First-principles data

Q: What does RPBE on rescaled r²SCAN geometries give for a free-standing 0.4 nm thick (100) film of Al in Fm-3m (2 atomic layers, 300 K, current along [001]) (remark: not checked against measurements)?
A: The ballistic conductance per width (Fermi level shifted by -0.2 eV) is 8.54 G₀/nm, the ballistic conductance per width (Fermi level shifted by -0.1 eV) is 8.55 G₀/nm, the ballistic conductance per width (Fermi level shifted by +0.1 eV) is 9.17 G₀/nm and the ballistic conductance per width (Fermi level shifted by +0.2 eV) is 9.61 G₀/nm.

Q: What does r²SCAN+rVV10 give for a vacuum-separated Hf0.5Zr0.5O2 (-111) slab containing 5 cation layers and constructed from the monoclinic structure (space group P21/c) (Hf and Zr in alternate planes, with 1 HCl taken up on each face per 44 Å² cell) (remark: not checked against measurements)?
A: The effective coordination number in cation layer 1 (counted from the surface, mean of both faces) is 6.3, the effective coordination number in cation layer 2 (counted from the surface, mean of both faces) is 6.8 and the effective coordination number in cation layer 3 (counted from the surface, mean of both faces) is 6.7.